{"formula": "the reaction CH3CCH2* → CH2CCH2* + H* on Si-terminated NiSi2(111)", "xc": "r2SCAN+rVV10//rev-vdW-DF2", "remark": "the same calculation in rev-vdW-DF2 missed its lab check", "forward barrier Ea,fwd, referenced to the adsorbed reactant [eV]": 1.01}
{"formula": "substitutional Ge at a top-layer Ni site of the Ni-terminated δ-Ni2Si(100) surface", "case": "axes b < a < c", "xc": "RPBE on rescaled rev-vdW-DF2 geometries", "remark": "the same calculation in rev-vdW-DF2 missed its lab check on pure metals; the clean slab may be magnetic", "Ge-on-Ni substitutional formation energy E_form with chemical potentials from the elemental solids (Ni ferromagnetic) [eV]": -0.20}